Within MS2, rhombohedral BaSrTlInI6 [#146] (remark: doubtful: it includes the strain energy of another functional's geometry) is found to have a mixing energy relative to BaSrTl2I6 and BaSrIn2I6 in the R3 structure of 0.166 meV/atom.